Simulation summary

According to r2SCAN on r2SCAN+rVV10 geometries, a free-standing (010) slab of monoclinic (P21/c) HfO2 with 6 cation layers (double-sided NH3 adsorption, 2 per side per 26 Å² cell) (remark: not checked against measurements) has a surface energy γ (mean of both faces, relative to the crystal and free NH3 at 0 K) of 0.73 J m-2, an energy above the monoclinic bulk (space group P21/c), with NH3 referenced to the free molecule at 0 K of 199.9 meV per cation and an average adsorption energy E_ads per NH3 molecule, referenced to the clean slab (negative if favourable) of -0.686 eV. At the one-shot HSE06 on r2SCAN+rVV10 orbitals and geometries level, a free-standing (111) slab of nonpolar orthorhombic (Pbcn) ZrO2 with 5 cation layers (indices for (a, b, c) = (5.0, 5.6, 5.2) Å, 4 H2O(ads) per 48 Å² on each side) (remark: the same calculation in r2SCAN+rVV10 missed its lab check; the Pbcn crystal isn't quite a minimum) shows a surface energy γ (mean of both faces, relative to the crystal and free H2O at 0 K) of -0.24 J m-2 and an average adsorption energy E_ads per H2O molecule, referenced to the clean slab (negative if favourable) of -1.098 eV. According to one-shot HSE06 on r2SCAN+rVV10 orbitals and geometries, a free-standing (-111) slab of monoclinic (P21/c) Hf0.5Zr0.5O2 with 5 cation layers (alternating planes of hafnium and zirconium, 1 by 2 cell, pristine surfaces) (remark: not checked against measurements) has a surface energy γ (mean of both faces) of 1.08 J m-2 and an energy with respect to the bulk monoclinic (P21/c) phase of 296.3 meV per cation. According to r2SCAN on r2SCAN+rVV10 geometries, a free-standing (100) film of 6 cation layers cut from brookite (Pbca) TiO2 (indexed on a 9.2 × 5.4 × 5.1 Å cell, at -2% biaxial strain, bare) (remark: not checked against measurements) has a surface energy γ (mean of both faces, relative to the equally strained crystal) of 1.31 J m-2 and a magnitude of the vacuum potential step across the slab of 0.00 eV.